{"formula": "Ga₂MnI₆Cl₂", "sg": "C2/m, No. 12", "xc": "r2SCAN+U+rVV10 shifted to the HSE06 gap", "onset of direct absorption at 1 per μm [eV]": 3.36, "computed onset above band gap [eV]": 0.18, "onset of direct absorption at 10 per μm [eV]": 3.78, "direct absorption at 589 nm [per μm]": 0.00, "efficiency of an ideal solar cell 0.5 μm thick by direct absorption [%]": 1.9}